First-principles data

Task: estimate the HSE06 result for O vacancy with added H near the amorphous Al2O3/amorphous InGaZnO4 interface (0.2 Å into the a-InGaZnO4 from interface 1) (remark: one site in one model; a lower structure may be missing; the passivant doesn't stay bonded at the defect; its depth differs with its charge; not checked against measurements).
Answer: binding energy (positive if bound) relative to a free H atom (charge +2 before and after) 1.46 eV, binding energy (positive if bound) relative to a free H atom (Fermi level at the VBM of amorphous InGaZnO4) 5.39 eV and binding energy (positive if bound) relative to a free H atom (Fermi level at mid-gap of amorphous InGaZnO4) 4.08 eV

Q: What does r2SCAN give for substitutional silicon (Si_Ga) with additional hydrogen near the a-Al2O3/a-InGa3Zn2O8 heterointerface (2.0 Å into the a-InGa3Zn2O8 from interface 1) (remark: one site in one model; the passivant doesn't stay bonded at the defect; its depth differs with its charge; not checked against measurements)?
A: The binding energy (positive if bound) relative to a free H atom (Fermi level at the VBM of amorphous InGa3Zn2O8) is 4.49 eV, the binding energy (positive if bound) relative to a free H atom (Fermi level at mid-gap of amorphous InGa3Zn2O8) is 3.63 eV and the binding energy (positive if bound) relative to a free H atom (Fermi level at the CBM of amorphous InGa3Zn2O8) is 2.78 eV.

Task: estimate the HSE06 result for substitutional tin (Sn_Zn) with additional hydrogen near the a-Al2O3/a-InGaZn4O7 heterointerface (0.3 Å into the a-InGaZn4O7 from interface 1) (remark: one site in one model; not checked against measurements).
Answer: binding energy (positive if bound) relative to a free H atom (charge +2 before and after) 2.30 eV, binding energy (positive if bound) relative to a free H atom (charge +1 before and after) 3.73 eV and binding energy (positive if bound) relative to a free H atom (Fermi level at the CBM of amorphous InGaZn4O7) 3.37 eV

Q: What does HSE06 give for a near-interface C dangling bond (three C–Si back bonds) in model 3 of polar-face 4H-SiC/SiO2 after H addition (0.9 Å into the 4H-SiC from its (000-1) carbon-face interface with SiO2 (interface 2)) (remark: one site in one model; a lower structure may be missing; this method missed its lab check)?
A: The binding energy (positive if bound) relative to a free H atom (charge 0 before and after) is 4.46 eV, the binding energy (positive if bound) relative to a free H atom (Fermi level at the VBM of 4H-SiC) is 4.46 eV, the binding energy (positive if bound) relative to a free H atom (Fermi level at mid-gap of 4H-SiC) is 4.46 eV and the binding energy (positive if bound) relative to a free H atom (Fermi level at the CBM of 4H-SiC) is 3.04 eV.

Task: estimate the HISS result for an O dangling bond (backed by one Si) with added H near the interface of SiO2 on Si(001) (model 2) (3.8 Å into the a-SiO2 from interface 2) (remark: one site in one model; its depth differs with its charge; a lower structure may be missing; the same calculation in HSE06 missed its lab check).
Answer: binding energy (positive if bound) relative to a free H atom (Fermi level at the VBM of Si) 5.39 eV, binding energy (positive if bound) relative to a free H atom (Fermi level at mid-gap of Si) 4.69 eV and binding energy (positive if bound) relative to a free H atom (Fermi level at the CBM of Si) 3.98 eV

Task: estimate the HISS result for an O dangling bond (backed by three Hf) with added H near the interface of amorphous HfO2 on monolayer MoS2 (2.0 Å into the amorphous HfO2 from interface 1) (remark: one site in one model; the carrier is trapped on other atoms nearby; a lower structure may be missing; not checked against measurements).
Answer: binding energy (positive if bound) relative to a free H atom (charge 0 before and after) 4.68 eV and binding energy (positive if bound) relative to a free H atom (Fermi level at the VBM of monolayer MoS2) 4.68 eV

Q: What does r2SCAN give for an As dangling bond (backed by one Al, one Ga and one In) with added H near the interface of Al2O3 on As-terminated In0.5Ga0.5As(001) (0.8 Å into In0.5Ga0.5As from its As-terminated (001) underside, which forms interface 2 with Al2O3) (remark: one site in one model; the defect moves or rebonds away from this site; a lower structure may be missing; not checked against measurements)?
A: The binding energy (positive if bound) relative to a free H atom (Fermi level at the VBM of In0.5Ga0.5As) is 2.41 eV and the binding energy (positive if bound) relative to a free H atom (Fermi level at mid-gap of In0.5Ga0.5As) is 2.51 eV.

Task: estimate the r2SCAN result for the H-decorated Sn_In defect in the near-interface region of a-Al2O3 on bixbyite In2O3(001) (in the bixbyite In2O3 region, d = 0.9 Å from interface 1) (remark: one site in one model; not checked against measurements).
Answer: binding energy (positive if bound) relative to a free H atom (Fermi level at the VBM of bixbyite In2O3) 4.35 eV, binding energy (positive if bound) relative to a free H atom (Fermi level at mid-gap of bixbyite In2O3) 3.51 eV and binding energy (positive if bound) relative to a free H atom (Fermi level at the CBM of bixbyite In2O3) 2.68 eV

Task: estimate the r2SCAN result for O vacancy with added H near the amorphous HfO2/amorphous In2O3 interface (0.0 Å into the a-HfO2 from interface 1) (remark: one site in one model; a lower structure may be missing; the passivant doesn't stay bonded at the defect; includes a wider rearrangement of the stack; its depth differs with its charge; not checked against measurements).
Answer: binding energy (positive if bound) relative to a free H atom (Fermi level at the VBM of amorphous In2O3) 4.80 eV, binding energy (positive if bound) relative to a free H atom (Fermi level at mid-gap of amorphous In2O3) 4.24 eV and binding energy (positive if bound) relative to a free H atom (Fermi level at the CBM of amorphous In2O3) 3.68 eV

Task: estimate the HISS result for substitutional hafnium (Hf_Ga) with additional hydrogen near the a-HfO2/a-InGaZnO4 heterointerface (2.9 Å into the a-InGaZnO4 from interface 1) (remark: one site in one model; not checked against measurements).
Answer: binding energy (positive if bound) relative to a free H atom (Fermi level at the VBM of amorphous InGaZnO4) 6.00 eV, binding energy (positive if bound) relative to a free H atom (Fermi level at mid-gap of amorphous InGaZnO4) 4.23 eV and binding energy (positive if bound) relative to a free H atom (Fermi level at the CBM of amorphous InGaZnO4) 2.45 eV

Q: What does HSE06 give for O vacancy with added H near the amorphous HfO2/amorphous InGa3Zn2O8 interface (0.1 Å into the a-HfO2 from interface 2) (remark: one site in one model; not checked against measurements)?
A: The binding energy (positive if bound) relative to a free H atom (charge +1 before and after) is 2.71 eV.

Q: What does HSE06 give for an N dangling bond (backed by three Ga) with added H near the interface of SiO2 on the polar faces of GaN (d = 1.1 Å into GaN, interface 2: N-polar GaN(000-1)/SiO2) (remark: one site in one model; a lower structure may be missing; not checked against measurements)?
A: The binding energy (positive if bound) relative to a free H atom (charge 0 before and after) is 4.97 eV, the binding energy (positive if bound) relative to a free H atom (Fermi level at the VBM of GaN) is 4.97 eV, the binding energy (positive if bound) relative to a free H atom (Fermi level at mid-gap of GaN) is 4.97 eV and the binding energy (positive if bound) relative to a free H atom (Fermi level at the CBM of GaN) is 3.48 eV.

Q: What does HSE06 give for substitutional silicon (Si_In) with additional hydrogen near the a-HfO2/a-In3GaZn2O8 heterointerface (3.3 Å into the a-In3GaZn2O8 from interface 1) (remark: one site in one model; not checked against measurements)?
A: The binding energy (positive if bound) relative to a free H atom (Fermi level at the VBM of amorphous In3GaZn2O8) is 5.03 eV, the binding energy (positive if bound) relative to a free H atom (Fermi level at mid-gap of amorphous In3GaZn2O8) is 3.90 eV and the binding energy (positive if bound) relative to a free H atom (Fermi level at the CBM of amorphous In3GaZn2O8) is 2.77 eV.

Task: estimate the HSE06 result for near-interface Ge_Ga with added H in a-SiO2/a-InGaZnO4 (model 2) (4.1 Å into the a-InGaZnO4 from interface 1) (remark: one site in one model; not checked against measurements).
Answer: binding energy (positive if bound) relative to a free H atom (Fermi level at the VBM of amorphous InGaZnO4) 5.20 eV, binding energy (positive if bound) relative to a free H atom (Fermi level at mid-gap of amorphous InGaZnO4) 3.88 eV and binding energy (positive if bound) relative to a free H atom (Fermi level at the CBM of amorphous InGaZnO4) 2.57 eV

Task: estimate the HISS result for a Si dangling bond (backed by three N) with added H near the interface of SiO2 on Si3N4 (2.0 Å into the a-Si3N4 from interface 1) (remark: one site in one model; a lower structure may be missing; not checked against measurements).
Answer: binding energy (positive if bound) relative to a free H atom (charge 0 before and after) 4.18 eV, binding energy (positive if bound) relative to a free H atom (Fermi level at the VBM of amorphous Si3N4) 2.66 eV, binding energy (positive if bound) relative to a free H atom (Fermi level at mid-gap of amorphous Si3N4) 4.18 eV and binding energy (positive if bound) relative to a free H atom (Fermi level at the CBM of amorphous Si3N4) 2.32 eV

Task: estimate the HSE06 result for substitutional nitrogen (N_O) with additional hydrogen near the a-HfO2/a-InGaZn4O7 heterointerface (2.7 Å into the a-InGaZn4O7 from interface 1) (remark: one site in one model; the passivant doesn't stay bonded at the defect; not checked against measurements).
Answer: binding energy (positive if bound) relative to a free H atom (charge +1 before and after) 3.64 eV

Task: estimate the HISS result for In vacancy with added H near the amorphous Al2O3/amorphous In3GaZn2O8 interface (2.3 Å into the a-In3GaZn2O8 from interface 1) (remark: one site in one model; the defect moves or rebonds away from this site; the passivant doesn't stay bonded at the defect; not checked against measurements).
Answer: binding energy (positive if bound) relative to a free H atom (charge +1 before and after) 4.88 eV and binding energy (positive if bound) relative to a free H atom (Fermi level at mid-gap of amorphous In3GaZn2O8) 4.88 eV

Q: What does HISS give for a Si dangling bond (backed by three Si) with added H near the interface of HfO2 on Si(001) (0.7 Å into the Si from interface 2, the lower (001) face of Si against HfO2) (remark: one site in one model; a lower structure may be missing; the same calculation in HSE06 missed its lab check)?
A: The binding energy (positive if bound) relative to a free H atom (charge 0 before and after) is 3.50 eV, the binding energy (positive if bound) relative to a free H atom (Fermi level at the VBM of Si) is 3.47 eV, the binding energy (positive if bound) relative to a free H atom (Fermi level at mid-gap of Si) is 3.10 eV and the binding energy (positive if bound) relative to a free H atom (Fermi level at the CBM of Si) is 2.40 eV.

Q: What does r2SCAN give for an O vacancy with added H near the interface of HfO2/SiO2 on Si0.75Ge0.25(001) strained to Si (0.1 Å into the amorphous SiO2 from interface 1, the upper (001) face of Si0.75Ge0.25 against SiO2) (remark: one site in one model; not checked against measurements)?
A: The binding energy (positive if bound) relative to a free H atom (charge 0 before and after) is 1.46 eV, the binding energy (positive if bound) relative to a free H atom (charge -1 before and after) is 3.60 eV, the binding energy (positive if bound) relative to a free H atom (Fermi level at the VBM of Si0.75Ge0.25) is 1.88 eV, the binding energy (positive if bound) relative to a free H atom (Fermi level at mid-gap of Si0.75Ge0.25) is 1.59 eV and the binding energy (positive if bound) relative to a free H atom (Fermi level at the CBM of Si0.75Ge0.25) is 1.68 eV.

Q: What does r2SCAN give for an O vacancy with added H near the interface of Si4O5N2 on Si(001) (0.3 Å into the amorphous Si4O5N2 from interface 1) (remark: one site in one model; its depth differs with its charge; not checked against measurements)?
A: The binding energy (positive if bound) relative to a free H atom (Fermi level at the CBM of Si) is 1.98 eV.

Q: What does r2SCAN give for an N dangling bond (backed by three Ga) with added H near the interface of Al2SiO5 on GaN(0001) (d = 1.2 Å into GaN, interface 2: N-polar GaN(000-1)/Al2SiO5) (remark: one site in one model; a lower structure may be missing; not checked against measurements)?
A: The binding energy (positive if bound) relative to a free H atom (charge 0 before and after) is 4.80 eV, the binding energy (positive if bound) relative to a free H atom (Fermi level at the VBM of GaN) is 4.80 eV, the binding energy (positive if bound) relative to a free H atom (Fermi level at mid-gap of GaN) is 4.46 eV and the binding energy (positive if bound) relative to a free H atom (Fermi level at the CBM of GaN) is 3.28 eV.

Task: estimate the HSE06 result for the complex of H with a Ge dangling bond (three Ge neighbors) in the vicinity of the Ge(001)/Al2O3 interface (0.3 Å below the upper Al2O3/Ge(001) interface (interface 1), in the Ge) (remark: one site in one model; includes a wider rearrangement of the stack; a lower structure may be missing; not checked against measurements).
Answer: binding energy (positive if bound) relative to a free H atom (Fermi level at the VBM of Ge) 1.25 eV, binding energy (positive if bound) relative to a free H atom (Fermi level at mid-gap of Ge) 1.58 eV and binding energy (positive if bound) relative to a free H atom (Fermi level at the CBM of Ge) 1.92 eV

Q: What does r2SCAN give for O vacancy with added H near the amorphous HfO2/amorphous SiO2 interface (0.3 Å into the a-HfO2 from interface 1) (remark: one site in one model; not checked against measurements)?
A: The binding energy (positive if bound) relative to a free H atom (charge +1 before and after) is 4.08 eV and the binding energy (positive if bound) relative to a free H atom (charge 0 before and after) is 1.85 eV.